DFT results

formula  system  theory  remark  result
freestanding (001)-oriented ZrO2 thin film 6 cation layers thick, cut from the ferroelectric orthorhombic Pca2_1 phase  c-axis polarization, 1×2 cell (53 Å²) containing 1 O vacancy and 2 Al in place of Zr, the dopants in the outermost cation plane on the P+ side, with 2 OH⁻ adsorbed on P+ and 2 H⁺ on P−  LDA on r²SCAN+rVV10 geometries  not checked against measurements; includes a lasting rearrangement of the host  solution energy (taking up corundum and giving off monoclinic ZrO2) 0.544 eV per Al
unsupported 6-cation-layer HfO2 (-111) slab cleaved from the monoclinic P21/c phase  bare, doped with 1 Al for Hf and 1 F for O per 44 Å² cell, dopants in the outermost cation layer  r²SCAN on r²SCAN+rVV10 geometries  not checked against measurements  solution energy (taking up corundum and HF and giving off monoclinic HfO2 and H2O) -0.602 eV per Al; change on doping in the vacuum-level step (face near the dopants minus far face) -0.07 eV